Computed values

| Crystal | Space group | Case | Theory | Remark | Defect formation enthalpy ΔHf [eV] |
|---|---|---|---|---|---|
| Sr2Zn3Ga4Si | P-4m2 | neutral Si interstitial, 30-atom cell, from the pure elements | r2SCAN+rVV10 | - | 2.40 |
| Sr₄Ba₅ | I4/mmm | neutral Srᵢ defect, 27-atom simulation cell, Ba-rich chemical potentials | PET-MAD-S 1.6 (machine-learned potential) | - | 1.98 |
| Pd₉Nb₂Y | I4/mmm | neutral Y_Pd defect (site 3 of 4), 24 atoms per supercell, pure elements as reference | AM05 | doubtful: it includes the strain energy of another functional's geometry | 0.85 |
| Cd₅Mg₃S₆Se₂ | Cm | neutral Va_S defect (site 3 of 6), 32 atoms per supercell, pure elements as reference | r²SCAN | - | 3.15 |